Simulation summary

Formula	System	Functional	Remark	Reacting Hf-Cl distance at the transition state [Å]	Reacting Cl-Cu distance at the transition state [Å]
clean Cu(111) surface	reaction HfCl4 → HfCl3* + Cl* at a full inhibitor layer of CF3C2H4SH (bound by CF3C2H4SH → C3H4SF3* + ½ H2; 6.1 per nm²), 1.48 nm² cell	r²SCAN+rVV10	a surface atom is drawn up, over an unknown barrier; an unconfirmed saddle	3.27	2.35